Simulation summary

amorphous InGaZnO$_{4}$ quenched at 270 K/ps, O atom (bonded to 1 In and 2 Ga at 1.82 to 2.09 Å), pristine structure from quench run 6
functional: HSE06 on r2SCAN geometries
remark: such values missed their lab check; a learned potential made the glass
¹⁷O C_Q: 5.51 MHz